Calculations on In<sub>4</sub>AlP<sub>5</sub> (Imm2, No. 44) with GFN1-xTB (tight binding) yield a V/N of 25 Å3/atom. With r²SCAN, we obtain for MgCu<sub>4</sub>Al (F-43m, No. 216) (at the lattice parameters of MgCu<sub>4</sub>In) a DOS near E<sub>F</sub> (about ±0.2 eV) of 0.461 states/eV per atom. Calculations on YScCu2Ga2 (P-3m1) with PET-OMAD-S (machine-learned potential) yield a G<sub>Hill</sub> of 49.06 GPa, a Young's modulus E in the Hill approximation of 123.9 GPa, a C11 of 184.0 GPa, a C12 of 61.35 GPa, a C13 of 48.89 GPa and a C33 of 117.3 GPa. With HSE, we obtain for rock-salt GaTe (Fm-3m) (+2.25% biaxial strain in the (001) plane, other dimensions held) a DOS near E<sub>F</sub> (about ±0.2 eV) of 0.419 states/eV per atom, a ⟨v<sub>F</sub>⟩ of 10.67 10⁵ m/s, a strain energy per atom of 7.080 meV per atom and a mean in-plane stress (negative in compression) of 1.863 GPa. Calculations on MgFePt<sub>2</sub> (P4/mmm, No. 123) ((001) in-plane biaxial strain of +1%) with GGA-PBEsol yield a DOS near E<sub>F</sub> (about ±0.2 eV) of 0.522 states/eV per atom, a ⟨v<sub>F</sub>⟩ of 4.945 10⁵ m/s, a spin polarisation of the electronic states near the Fermi level of -48.71 %, a maximum atom-resolved spin moment of 3.004 Bohr magnetons, a strain energy per atom of 2.125 meV per atom and a mean in-plane stress (negative in compression) of 2.337 GPa. Calculations on NaLi3O2 (Pn-3m) with LDA yield a G<sub>Hill</sub> of 19.76 GPa, a Young's modulus E in the Hill approximation of 54.72 GPa, a frequency of the highest optical mode at Γ in the computed cell of 599.6 cm^-1 and a Poisson's ratio (Hill) of 0.385. Calculations on SrPtSi3 (I4mm) with r²SCAN yield an incompressibility of 107 GPa. With r²SCAN, we obtain for altaite (PbTe) (+2.25% strain applied along the [110] axis) a strain energy per atom of 2.637 meV per atom and a σ (uniaxial, tension positive) of 1.082 GPa. Calculations on Hf2As (I4/mmm) with GGA-PBEsol yield a calculated band gap of 0.0 eV. With PET-OMat-S (machine-learned potential), we obtain for Ta<sub>6</sub>GaSi (Pm-3, No. 200) a G<sub>Hill</sub> of 52.34 GPa, a Young's modulus E in the Hill approximation of 143.6 GPa, a C11 of 253.1 GPa, a C12 of 152.6 GPa, a C44 of 53.77 GPa and a Poisson's ratio (Hill) of 0.371. With GGA-PBEsol, we obtain for Li<sub>10</sub>N<sub>3</sub>Br (P-6m2, No. 187) ((0001) in-plane biaxial strain of -1%) (remark: without LO-TO splitting) a highest optical phonon frequency at Γ of 701 cm^-1. With r²SCAN, we obtain for Hg<sub>3</sub>S<sub>2</sub>Te (I-4m2, No. 119) (remark: doubtful: two programs disagree under PBEsol) a formation enthalpy of -0.2 eV per atom. Calculations on Ca<sub>2</sub>ZrFeO<sub>6</sub> (Fm-3m, No. 225) (at the lattice parameters of Ba<sub>2</sub>ZrFeO<sub>6</sub>) with r2SCAN+rVV10 yield a magnetic moment per atom of 0.4 μB per atom. With PET-OMat-S (machine-learned potential), we obtain for Ga<sub>2</sub>Al<sub>3</sub>Sb<sub>3</sub>As<sub>2</sub> (Imm2, No. 44) a G<sub>Hill</sub> of 32.13 GPa, a Young's modulus E in the Hill approximation of 80.13 GPa, a Poisson's ratio (Hill) of 0.247, a theoretical Vickers hardness (H<sub>v</sub>, empirical model) of 4.851 GPa, a polycrystalline longitudinal elastic wave velocity v<sub>l</sub> of 4.625 km s⁻¹ and a speed of sound (shear waves, polycrystal) of 2.681 km s⁻¹. With vdW-DF3-opt2, we obtain for Hf<sub>3</sub>Sc<sub>2</sub>Zn (P4/mmm, No. 123) a formation enthalpy of 0.0 eV per atom. With WC, we obtain for Na<sub>2</sub>H<sub>2</sub>S (C2/c, No. 15) (remark: doubtful) a conduction-band effective mass of 0.43 m_e.